{"compound": "elementary step CH₂CNCH* + O* → CH₂CNC* + OH* on Ir(111)", "method": "RPBE//rev-vdW-DF2", "barrier height from the separately adsorbed reactants [eV]": 1.58}
{"compound": "amorphous In-Ga oxide (In:Ga = 1:2)", "system": "In atom (neighbours O at 2.11, 2.16, 2.19, 2.19, 2.20 and 2.27 Å; nearest metal Ga at 3.12 Å; 2.08 Å from the defect) at an O vacancy (charge +2; the missing O was bonded to 2 In and 2 Ga; nearest metals In at 2.1 Å, Ga at 2.4 Å, Ga at 2.5 Å, In at 2.5 Å and Ga at 3.6 Å)", "method": "HSE06 ΔSCF on r²SCAN geometries", "remark": "not checked against measurements; a learned potential made the glass; without the cell's charged background, about 0.2 eV higher per unit of positive charge", "ΔBE(In 3d) relative to the In mean in the defect-free film [eV]": -0.07}